Computed values

r2SCAN+rVV10 predicts that one H2 molecule in methylated silica glass (SiCOH) with three Si atoms for every two methyl groups (simulation cell Si27C18O45H54) (at rest in the lowest-energy site of one cell, centered 2.87 Å from the nearest atom of the pristine glass, shortest H–H contact 2.73 Å) (remark: the glass is a bond-switching model) has a rigid-host harmonic ω_max of the guest of 4360 cm^-1, a 2nd highest harmonic eigenfrequency of the guest with the glass immobilised of 220 cm^-1, a 3rd highest harmonic frequency from the guest-only partial Hessian of 190 cm^-1 and a 4th highest harmonic normal-mode frequency of the gas species with the glass network fixed of 150 cm^-1.

r2SCAN+rVV10 gives the band of the antisymmetric Mo-O stretch of O bonded to Mo (one mode per cell) at the reacting site after the step Si-H* + MoO2Cl2 → Si-MoO2Cl* + HCl on Si(110) slab with a single H atom adsorbed on every top-layer atom (1.3 nm² per periodic cell) (remark: not checked against measurements; this method's intensities are noisy on Si and Ge, and weak ones by twofold or more; the product may have lower forms) an I_IR per cell (E ⊥ surface) of 2.9 km/mol.

ωB97X-D3(BJ) predicts that the product complex (PC) for the ligand exchange Rh(CH2CHCH2)3(g) + SiH2I2(g) → Rh(CH2CHCH2)2I(g) + SiH2ICH2CHCH2(g) (S = 0) has a Rh-C bond length (bond that breaks during the reaction) of 2.32 Å, a Mayer bond order (MBO) of the Rh–C bond cleaved during the reaction of 0.81, a Si-I bond length (bond that breaks during the reaction) of 5.28 Å, a Mayer bond order (MBO) of the Si–I bond cleaved during the reaction of 0.00, a Rh-I internuclear distance for the bond formed in going from reactants to products of 2.70 Å and a bond order (Mayer) of the Rh–I bond formed on going from reactants to products of 0.76.

r2SCAN+rVV10//rev-vdW-DF2 gives the dissociation of adsorbed CHNH2 into adsorbed NH2 and CH on the Si-terminated NbSi2(10-12) surface (remark: the same calculation in rev-vdW-DF2 missed its lab check; the surface itself rearranges) an activation barrier relative to the adsorbed reactant of 0.94 eV.

r2SCAN+rVV10 predicts that single Ga atom on unsupported graphene with a six-carbon hole (one ring) functionalized with H, one per rim atom on all 6 rim atoms (at the saddle point for penetration through the sheet) has a normal distance to the central plane of the 2D layer of 0.26 Å, a Ga Bader charge of 0.53 e, a Hirshfeld magnetic moment of Ga of 0.18 μB, a net spin magnetization of 1 μB, a shortest gallium–carbon distance of 2.11 Å and a deformation energy, E_def, of the 2D sheet of 2.01 eV.

r2SCAN with semicore states predicts that a Ga atom (bonded to 4 O at 1.83 to 1.90 Å) in amorphous In-Ga-Zn-O (In:Ga:Zn = 1:3:6) (quenched structure 4, no defects) (remark: such values missed their lab check; a learned potential made the glass) has a ⁷¹Ga C_Q of 19.4 MHz.

detailed balance with unit sticking on r2SCAN+rVV10//rev-vdW-DF2 gives cyclo[CH2CH2CH2CHCH] adsorbed on Sc/Si-terminated ScSi(010) (axes c < a < b) (remark: the same calculation in rev-vdW-DF2 missed its lab check on binding energies; the program warned about an electronic state) a log10(k_des/s⁻¹) at 200 °C of 7.3, a log10(k_des/s⁻¹) at 300 °C of 9.0 and a log10(k_des/s⁻¹) at 400 °C of 10.2.

scalar-relativistic r2SCAN gives a pair of neutral B and Sb atoms in vacuum (lowest-lying state found, central collision (b = 0), energy in the centre-of-mass frame) (remark: not checked against measurements) an internuclear separation at closest approach for E = 1000 eV of 0.4025 Å and an internuclear separation at closest approach for E = 3000 eV of 0.2544 Å.

ωB97X-D3(BJ) predicts that gaseous CuO2 (name: copper dioxide) (remark: a ground state's spin is unsure) has a charge on the Cu atom from Hirshfeld population analysis (HPA) of 0.57 e, a Hirshfeld atomic charge of each O of -0.28 e, a spin population (Hirshfeld) of the copper atom of 0.60 and a spin population (Hirshfeld) of each oxygen atom of 1.2.

optB88-vdW//rev-vdW-DF2 predicts that Ru(CH3)F4* on Ru(0001) (remark: the same calculation in rev-vdW-DF2 missed its lab check; some starts fell apart, so it may be short-lived) has a ΔE_f [Ru(s), CH4(g), HF(g), H2(g) reference] of 0.06 eV.

r2SCAN meta-GGA gives a Ga atom (bonded to 6 O; to 5 O without the defect; 2.41 Å from the defect) at interstitial H (charge -1; as a hydroxyl; nearest metals Ga at 2.4 Å, Ga at 2.5 Å, Zn at 2.5 Å, Ga at 2.6 Å and In at 2.7 Å) in InGaZnO4 (amorphous, quench rate = 3 K/ps) (remark: not checked against measurements; a learned potential made the glass; metals trap two of the electrons, and in HSE06 such forms are almost never as stable as charge +1; includes a lasting rearrangement of the glass; without the cell's charged background, about 0.2 eV higher per unit of positive charge; with the core hole its sign may differ) a Ga 1s BE shift (initial state only) vs. mean Ga BE of the defect-free film of -0.06 eV and an initial-state ΔBE(Ga 1s) vs. the same atom without the defect of -0.09 eV.

DD-r2SCAN predicts that the point defect Ta_Al in alpha-Al2O3 (lowest-energy configuration for each charge state) (remark: not checked against measurements) has a defect relaxation volume in charge state +2 at E_F = E_VBM of 9.7 Å^3, a defect relaxation volume in charge state +2 at E_F = E_CBM of 25.8 Å^3, a biaxial strain coefficient of the formation energy ((001) plane, tensile strain positive) in charge state +2, Fermi energy at the valence-band maximum of -97 meV/% and a formation energy change per unit tensile strain under [100] uniaxial stress, q = +2, E_F at the valence band maximum of -34 meV/%.

HSE06-D3(BJ)//r2SCAN+rVV10 gives the ligand transfer F* + Hhfac → hfac* + HF, which hands hfac to a top La atom (originally bonded to 9 F) on (0001) facet of LaF3 (1.33 nm² slab cell) (remark: not checked against measurements; includes a rearrangement after desorption) a desorption energy (E_des) of the gas-phase product of -0.08 eV.

HSE06 on r2SCAN+rVV10 geometries gives polar orthorhombic (Pca21) ZrO2 with Y on 6.25% of the cation sites, Gd on 6.25% of the cation sites and compensating vacancies on 3.12% of the O sites (stress-free, one quasi-random Zr28Y2Gd2O62 cell, uniform polarization reversal through the tetragonal structure) (remark: not checked against measurements; a more distorted form of the stress-free polar phase is lower; the reversed state isn't stable) an activation energy to reach the tetragonal phase of 6.5 meV per formula unit.

r2SCAN+rVV10 gives K in place of Pb at the head-to-tail 90° domain wall on (101) in tetragonal PbTiO3 (charge -1, defect at (0, 0, 0) of the non-polar parent's cell, one defect per 89 Å² of wall) a shortest K bond length at the most stable site at the domain wall of 2.74 Å, a Bader partial charge of the potassium atom at its most favorable site at the domain wall of 0.84 e, a shortest K bond length in the preferred domain of 2.75 Å and a Bader charge on K in the energetically favored domain of 0.84 e.

RPBE//r2SCAN+rVV10 predicts that the removal of one surface atom as PdCl2(g) on Pd(110) surface carrying 18.7 adsorbed chlorine atoms per nm², with no termination before adsorption (0.86 nm² slab cell) (remark: not checked against measurements; a rebuilt layer, which a real surface needn't reach; an upper bound; its electronic state is in doubt; r2SCAN+rVV10's magnetism here may be an artefact) has a removal energy at the easiest site found, with any ligands taken from the surface of 2.29 eV.